- α-GaN, gallium-on-nitrogen antisite, charge +2, spin 1, about C3v symmetry, nucleus: Ga with 3 N at 1.90 to 1.92 Å and 1 Ga at 2.37 Å, 2.37 Å from the atom with the most spin, mean of 3 alike: HSE (remark: the isotropic part lacks core polarization) ⁶⁹Ga principal hyperfine coupling constant (smallest in magnitude) 78.5 MHz, ⁶⁹Ga principal hyperfine coupling constant (second largest in magnitude) 79.4 MHz, largest-magnitude principal value of the ⁶⁹Ga hyperfine tensor 176 MHz
- alpha-quartz SiO2, substitutional carbon on the oxygen site next to substitutional carbon on the silicon site, charge +2, C1 symmetry, local vibrational mode: the 2nd highest of 4, mainly a stretch of O-C: PBEsol at r²SCAN's lattice (remark: its lab check passed, but had no case like this) harmonic frequency ω 1536 cm-1
- an adlayer of C2H4 on Ir(111), 1.03 nm² cell: optB88-vdW//rev-vdW-DF2 (remark: at best metastable in rev-vdW-DF2; a forced packing, past saturation) average chemisorption or physisorption energy per adsorbate at 8.7 per nm², negative if bound 0.60 eV
- SiO2 on Si3N4, Si atom (bonded to 3 N at 1.79 to 2.07 Å; 3.5 Å from the defect's centre; 6.2 Å into the amorphous Si3N4 from the interface) at an N vacancy (charge -3; 4.6 Å into the amorphous Si3N4 from the interface) in a stack: HSE06 ΔSCF (remark: atoms' shifts narrowly missed their lab check; one small model of the interface; atoms move off their sites; the frozen core made Si's shifts 12% too large in test molecules; not converged with the cell's size) Si 2p chemical shift from the average binding energy in the bulk-like region of the amorphous Si3N4 in the absence of the defect -3.20 eV